First-principles data

CaO8S2Sr (space group #59), gap: HSE06, wavelength: 589, thickness: 500 by r²SCAN → calculated Kane energy parameter of the lowest vertical band-to-band transition 0.00 eV